Hg4ZnS5 (I-4m2, no. 119), under uniaxial strain of -0.5% in the [100] direction | vdW-DF-cx | strain-induced change in total energy: 0.078 meV atom⁻¹ | uniaxial stress (+ tensile, − compressive): -0.205 GPa